rhombohedral Li4Nb3O12Ta in R3, missing Nb atom (V(Nb)), at (0, 0, 0.86), Wyckoff 3a
functional: r2SCAN with HSE06 band edges
charge-state transition level (+3/+2) referenced to the VBM: 0.06 eV

germanium-I, substitutional Ba atom (Ba(Ge))
functional: r2SCAN with HSE06 band edges
remark: further charges may be stable; this method failed its lab check on such levels
charge-state transition level (0/-1) referenced to the VBM: 0.25 eV
charge-state transition level (0/-1) under the CBM: 0.51 eV
charge-state transition level (-1/-2) referenced to the VBM: 0.39 eV
charge-state transition level (-1/-2) under the CBM: 0.37 eV

monoclinic zirconium oxide, interstitial W (W(i))
functional: r2SCAN with HSE06 band edges
remark: further charges may be stable
charge-state transition level (+6/+5) referenced to the VBM: 1.30 eV
charge-state transition level (+6/+5) under the CBM: 3.90 eV
charge-state transition level (+5/+4) referenced to the VBM: 2.05 eV
charge-state transition level (+5/+4) under the CBM: 3.16 eV
charge-state transition level (+4/+3) referenced to the VBM: 2.61 eV
charge-state transition level (+4/+3) under the CBM: 2.60 eV

BaYCuTe2Se in Cmcm, Se vacancy
functional: DD-RSH-CAM
remark: further charges may be stable
charge-state transition level (+2/0) referenced to the VBM: 0.91 eV
charge-state transition level (+2/0) under the CBM: 0.58 eV